Computed values

Nb2MoIr in Fm-3m, no. 225 was studied in SOGGA11, where its bulk modulus B0 equals 230 GPa. Ag5Cu3 in P2/m, no. 10 was studied in HSE03, where its average volume per atom equals 15.7 Å3/atom.